compound & space group & system & theory & result \\
\hline
KP (011) surface & P2$_1$2$_1$2$_1$, #19 & K termination above K and K & r2SCAN+rVV10 & Δz of surface K (positive away from the slab center) -0.03 angstrom \\
VSbO4 & I41md & (100) surface, ending in O over VSbO2 & r²SCAN & Δz of surface O (positive away from the slab center) -0.10 angstrom \\
C15 Rh$_2$Lu (311) surface & - & a half layer of Rh termination above Lu & r²SCAN & Δz of surface Rh (positive away from the slab center) -0.25 angstrom \\
Ti$_4$CO (100) surface & I4$_1$md, #109 & Ti termination above Ti$_2$CO & r²SCAN & Δz of surface Ti (positive away from the slab center) -0.14 angstrom \\
ordered Hf$_{0.875}$Zr$_{0.125}$O$_2$ (11$\bar{3}$) surface & P$\bar{1}$, #2 & 4 O termination above 4 O and 4 O & r²SCAN & Δz of surface O (positive away from the slab center) 0.00 angstrom \\
alpha-Zr$_2$O$_9$P$_2$ (001) surface & - & ZrO$_3$ termination above OP & r²SCAN & Δz of surface Zr (positive away from the slab center) -0.31 angstrom \\
Ti$_3$Ba$_4$O$_{10}$ (100) surface & I4/mmm, #139 & Ti3Ba4O10 termination above Ti3Ba4O10 & r²SCAN & Δz of surface Ba (positive away from the slab center) -0.07 angstrom; Δz of surface Ti (positive away from the slab center) -0.16 angstrom \\
La$_2$BaS$_4$ (100) surface & Pnma, #62 & Ba termination above S & r2SCAN+rVV10 & Δz of surface Ba (positive away from the slab center) -0.27 angstrom \\
Cu$_2$Ba$_3$As$_4$ (100) surface & C2/m, #12 & a half layer of Ba termination above As & r2SCAN+rVV10 & Δz of surface Ba (positive away from the slab center) -0.18 angstrom \\
SrGe$_2$ (101) surface & Pnma, #62 & SrGe$_2$ termination above Ge & r²SCAN & Δz of surface Sr (positive away from the slab center) -0.55 angstrom; Δz of surface Ge (positive away from the slab center) 0.09 angstrom \\
V$_3$ZnO$_8$ (110) surface & Iba2, #45 & O termination above O and 2 O & r2SCAN+U & Δz of surface O (positive away from the slab center) -0.17 angstrom \\
Ni$_2$Ge (100) surface & Pnma, #62 & Ni termination above Ni and Ge & r²SCAN & Δz of surface Ni (positive away from the slab center) -0.28 angstrom \\
TaTiCrO$_6$ (100) surface & P4$_2$nm, #102 & 3 O termination above CrTiTa & r2SCAN+U & Δz of surface O (positive away from the slab center) 0.05 angstrom \\
Hf2GaN & R-3m & (10-14) surface, ending in Hf over GaN & r²SCAN & Δz of surface Hf (positive away from the slab center) -0.28 angstrom \\
Ag$_5$PtLa$_6$ (100) surface & Cmmm, #65 & Ag5PtLa6 termination above Ag5PtLa6 & r²SCAN & Δz of surface Pt (positive away from the slab center) -0.37 angstrom \\
Bi$_3$SeS$_3$ (10$\bar{1}$) surface & P2$_1$/m, #11 & a half layer of Bi termination above SeS$_2$ & r2SCAN+rVV10 & Δz of surface Bi (positive away from the slab center) 0.32 angstrom \\
Sr$_3$Te$_2$S (10$\bar{1}$2) surface & P$\bar{3}$m1, #164 & Sr$_3$Te$_2$S termination above Sr$_3$Te$_2$S & r2SCAN+rVV10 & Δz of surface Te (positive away from the slab center) 0.15 angstrom; Δz of surface S (positive away from the slab center) -0.18 angstrom \\
SnS (100) surface & P2$_1$2$_1$2$_1$, #19 & Sn termination above Sn and S & r2SCAN+rVV10 & Δz of surface Sn (positive away from the slab center) -0.21 angstrom \\
CuSmSrS$_3$ (101) surface & Pnma, #62 & Cu termination above a half layer of S and S & r²SCAN & Δz of surface Cu (positive away from the slab center) -0.36 angstrom \\
Ni2Si3 & P63/mmc & (0001) surface, ending in half a plane of Si over Ni & r²SCAN & Δz of surface Si (positive away from the slab center) -0.40 angstrom \\
Bi$_4$Pd$_4$Sr$_3$ (010) surface & Immm, #71 & Bi4Pd4Sr3 termination above Bi4Pd4Sr3 & r2SCAN+rVV10 & Δz of surface Pd (positive away from the slab center) -0.35 angstrom \\
TaW7 & P4/mmm & (001) surface, ending in half a plane of TaW over 2 W & r²SCAN & Δz of surface Ta (positive away from the slab center) -0.13 angstrom; Δz of surface W (positive away from the slab center) -0.24 angstrom \\
CuBaS$_3$ (100) surface & P2$_1$, #4 & Cu termination above 2 S & r2SCAN+rVV10 & Δz of surface Cu (positive away from the slab center) -0.93 angstrom \\
Bi$_2$Eu$_3$S$_4$F$_4$ (103) surface & I4/mmm, #139 & S (out of SF) termination above Bi, F (out of SF) and Eu & r2SCAN+rVV10 & Δz of surface S (positive away from the slab center) 0.03 angstrom \\
PtIr$_2$V$_3$ (001) surface & P4/mmm, #123 & a half layer of Pt termination above V & r²SCAN & Δz of surface Pt (positive away from the slab center) -0.20 angstrom \\
InF (001) surface & P4/nmm, #129 & In termination above 2 F & r2SCAN+rVV10 & Δz of surface In (positive away from the slab center) 0.14 angstrom \\
InMg$_2$PN$_4$ (110) surface & Pmn2$_1$, #31 & In termination above N & r²SCAN & Δz of surface In (positive away from the slab center) -0.26 angstrom \\
Ba$_3$Si$_6$O$_{12}$N$_2$ (10$\bar{1}$0) surface & P$\bar{3}$, #147 & Si termination above O & r²SCAN & Δz of surface Si (positive away from the slab center) -0.43 angstrom \\
Au$_4$V (110) surface & I4/m, #87 & Au termination above Au and V & r²SCAN & Δz of surface Au (positive away from the slab center) -0.12 angstrom \\
InAsS$_3$ (103) surface & Pnma, #62 & S termination above As, S, 2 S, InS$_2$ and As & r2SCAN+rVV10 & Δz of surface S (positive away from the slab center) 0.32 angstrom \\
In$_5$Th$_3$ (111) surface & Cmcm, #63 & Th termination above Th and 3 In & r²SCAN & Δz of surface Th (positive away from the slab center) -0.26 angstrom \\
β-FeTiH (101) surface & Pmma, #51 & a half layer of H termination above Fe & r²SCAN & Δz of surface H (positive away from the slab center) -0.15 angstrom \\